DFT results

The (100) surface of WMo5 (P2/m) (5.4 Å film) was studied in r²SCAN, where its surface formation energy equals 3.35 J/m2.
Within PET-OMAD-S (machine-learned potential), the tetragonal YSc2InN4(100) surface (I-4m2) (11.5 Å thick layer) is found to have a surface formation energy of 1.04 J/m2.
A neutral Au vacancy in orthorhombic LiAuO (Cmme) (24 atoms per supercell) was studied in vdW-DF-cx, where its calculated widest DOS gap near the Fermi level EF equals 1.683 eV and its calculated highest occupied to lowest unoccupied eigenvalue gap equals 0.000 eV.
Within PBE, ZrTiSi2O8 (P1) (remark: doubtful: it includes the strain energy of another functional's geometry) is found to have a ΔH_mix relative to TiSiO4 (C2) and ZrSiO4 (C2) of 3.780 meV atom⁻¹.